Q: What does DFT (r2SCAN) give for a neutral Ti vacancy (Vac_Ti) (12-fold site) in rhombohedral V8Ti5 [R-3m] (52-atom cell)?
A: The mean outward shift of the defect site's first shell of neighbours is -0.068 Å and the largest shift of a host atom is 0.247 Å.

Task: estimate the r2SCAN+rVV10 result for substitutional Fe on the Mo site (Fe_Mo) (site 4 of 4) in orthorhombic ordered MoS1.5Te0.5 [Pmm2] (1 in 8) (remark: doubtful: the moment doesn't fit the electron count, so bands are partly filled on this k-mesh).
Answer: net spin moment of the cell 2.114 μB and largest spin moment on one atom 2.602 μB

Q: What does PET-OMAD-S (machine-learned potential) give for Pd substituting for Cu in Ba2CuO3 [Immm] (1 in 5)?
A: The substitution energy is 0.0 eV.

Q: What does r2SCAN+rVV10 give for CrFeSb4 [P2/m]?
A: The net moment is 0.7 μB/atom.

Task: estimate the r2SCAN+SOC result for Zn substituting for As (9-fold site) in CaPd6As4 [P-6m2] (1 in 12).
Answer: density of states within about 0.4 eV of the Fermi level 0.454 states/eV per atom

Q: What does PBEsol+DMFT give for Ni substituting for Bi in rhombohedral BiAlO3 [R3c] (1 in 8)?
A: The largest lasting moment of a d shell in the paramagnet is 1.842 μB and the largest instantaneous moment of a d shell is 1.883 μB.

Q: What does DFT (r2SCAN) give for orthorhombic Ga2ZnPt3Zr3 [Amm2]?
A: The energy of formation is -1.0 eV/atom.

Task: estimate the DFT (LDA) result for a (1 0 0) slab of tetragonal Cu2FeSnS4 (CFTS) [I-42m] (5.4 Å film) (remark: not the ground state).
Answer: density of states within about 0.2 eV of the Fermi level 0.676 states/eV per atom, spin polarisation near the Fermi level -6.35 % and largest spin moment on one atom 2.442 μB

Task: estimate the DFT (PBEsol) result for a (1 0 0) slab of tetragonal RuY2F2 [I4/mmm] (7.0 Å film) (remark: doubtful).
Answer: work function 3.4 eV

Q: What does DFT (PBEsol) give for trigonal In6N3PAs2 [P31m]?
A: The density of states within about 0.4 eV of the Fermi level is 0.160 states/eV per atom.

Task: estimate the hybrid DFT (HSE06) result for cubic SnPdNiHf [F-43m].
Answer: density of states within about 0.4 eV of the Fermi level 0.302 states/eV per atom and energy of mixing from HfPd2Sn and HfNi2Sn in the Fm-3m structure 34.99 meV/atom

Task: estimate the DFT (r2SCAN) result for substitutional Pt on the Pd site (Pt_Pd) (4-fold site) in orthorhombic Pd3YBa2Sb4 [C222] (1 in 9).
Answer: substitution energy 0.0 eV

Q: What does PET-OMat-S (machine-learned potential) give for tetragonal AlCr4 [I4/m]?
A: The shear modulus (Hill average) is 102.7 GPa, the Young's modulus (Hill average) is 261.0 GPa, the elastic constant C11 is 320.2 GPa, the elastic constant C12 is 118.3 GPa, the elastic constant C13 is 124.7 GPa and the elastic constant C33 is 334.2 GPa.

Task: estimate the WC result for a (100)-oriented slab of In2Au2Ca (about 9 Å thick (on the ordered crystal's own axes), with Sn for the outermost In).
Answer: density of states within about 0.2 eV of the Fermi level 0.582 states/eV per atom

Q: What does DFT (r2SCAN) give for monoclinic ScSbSeTe2 [C2/m]?
A: The density of states within about 0.4 eV of the Fermi level is 0.177 states/eV per atom.

Task: estimate the HSEsol result for a (0 1 0) slab of orthorhombic Pd11V [Cmmm] (11.6 Å film) (remark: doubtful: it includes the strain energy of another functional's geometry).
Answer: surface energy 1.7 J/m2

Q: What does PET-OMAD-S (machine-learned potential) give for a neutral Au vacancy (next to 12 Au) in Au4Cu [I4/mmm] (25-atom cell, Au-rich)?
A: The defect formation energy is 0.6 eV.

Q: What does WC give for the (110) surface of Ru2RhAl3 [P4/mmm] (6.3 Å film) (remark: doubtful: it includes the strain energy of another functional's geometry)?
A: The surface energy is 2.6 J/m2.

Q: What does hybrid DFT (HSE06) give for orthorhombic InIr4Ca2Ge3 [C222]?
A: The density of states within about 0.4 eV of the Fermi level is 0.322 states/eV per atom.

Task: estimate the DFT (r2SCAN) result for a (11-20) slab of trigonal PtB (platinum monoboride) [P-3m1] (4.6 Å film).
Answer: density of states within about 0.2 eV of the Fermi level 0.283 states/eV per atom

Q: What does DFT (r2SCAN) give for a (0 1 0) slab of monoclinic AlGa2NAs2 [Cm] (7.5 Å film)?
A: The electron affinity is 3.7 eV.

Task: estimate the HSEsol result for a neutral Nb vacancy (Vac_Nb) in tetragonal VNbB [I4/mmm] (30-atom cell).
Answer: density of states within about 0.4 eV of the Fermi level 0.370 states/eV per atom

Task: estimate the DFT (PBEsol) result for tetragonal Nb5S4 [I4/m].
Answer: density of states within about 0.2 eV of the Fermi level 0.514 states/eV per atom, shear modulus (Hill average) 70.89 GPa, Young's modulus (Hill average) 183.4 GPa, elastic constant C11 217.1 GPa, elastic constant C12 134.3 GPa and elastic constant C13 90.96 GPa

Task: estimate the DFT (r2SCAN) result for substitutional Sb on the Ir site (Sb_Ir) in rhombohedral IrBa4O6 [R-3c] (1 in 4).
Answer: calculated widest gap near the Fermi level 1.771 eV and calculated gap between filled and empty levels 0.019 eV

Task: estimate the BLYP result for the (0001) surface of Nb2Co3Zn2 [R-3m] (12.6 Å film).
Answer: work function 3.4 eV

Q: What does DFT (PBEsol) give for Y3MnAl3SiGe [P-6]?
A: The net moment is 0.2 μB/atom.

Task: estimate the vdW-DF3-opt2 result for InAlSb2 [Pm].
Answer: calculated widest gap near the Fermi level 0.315 eV and calculated gap between filled and empty levels 0.315 eV

Task: estimate the TASK result for trigonal Pu2O2S (plutonium(III) oxysulfide) [P-3m1].
Answer: net moment 2.0 μB/atom

Task: estimate the DFT (r2SCAN) result for rhombohedral Al4Ni2Co [R-3m].
Answer: volume 13 Å³/atom

Q: What does hybrid DFT (HSE06) give for a (1 1 0) slab of cubic InCsBr3 [Fm-3m] (16.1 Å film)?
A: The electron affinity is 4.0 eV.

Q: What does PET-OMat-S (machine-learned potential) give for substitutional Mo on the Zr site (Mo_Zr) (next to 3 Si and 4 Zn) in monoclinic ZnZr2Si [C2] (1 in 14)?
A: The substitution energy is 1.3 eV.

Q: What does DFT (r2SCAN) give for monoclinic In5N2P3 [Cm]?
A: The energy of formation is -0.2 eV/atom.